{"formula": "monoclinic Rb2Co(SO4)2·6H2O", "sg": "P21/c", "xc": "r2SCAN+U", "electrons per atom (filled shells, S 3p)": 1.2, "band centre from the valence band top (filled shells, S 3p) [eV]": -6.30, "electrons per atom (filled shells, O 2p)": 5.0, "band centre from the valence band top (filled shells, O 2p) [eV]": -3.71}